DFT results

We ran GGA-PBE on Ge1 N2 Sn1 [Ima2, no. 46] and found that its lattice parameter a is 5.709 Å, its unit-cell parameter b is 7.812 Å, its c is 5.158 Å, its ρ_calc is 6.334 g/cm3, its average nearest-neighbor distance is 1.979 Å and its shortest interatomic distance is 1.856 Å.